DFT results

| crystal | case | theory | remark | distance from the attacked Zn to the leaving O [Å] | distance from the attacked Zn to the molecule's O [Å] | distance from the molecule's O to the transferred H [Å] | distance from the leaving O to the transferred H [Å] |
|---|---|---|---|---|---|---|---|
| InGaZnO4 with an amorphous structure | reaction Zn-O + CH3OH → Zn-OCH3 + H-O of one molecule with one Zn-O bond, at one 1.97 Å bond picked for a low transition state, with the attacked Zn bonded to 4 O, and the leaving O to 2 Zn and 2 In at angles of 84°, 113° and 166° to the bond, with the molecule beside it, before it reacts | r²SCAN+rVV10 | a learned potential made the glass; other bonds change too | 2.08 | 2.58 | 1.05 | 1.47 |